When a vacant O site near the interface of amorphous Al2O3 on bixbyite-phase In2O3(001) (2.4 Å into the bixbyite In2O3 from interface 1, at a site bonded to 4 In) is calculated with r2SCAN (remark: one site in one model; one charge is only metastable; the same calculation in HSE06 missed its lab check), the E_V-referenced ε(+2/+1) of bixbyite In2O3 is 2.06 eV, the E_V-referenced ε(+2/0) of bixbyite In2O3 is 1.97 eV and the E_V-referenced ε(+1/0) of bixbyite In2O3 is 1.87 eV.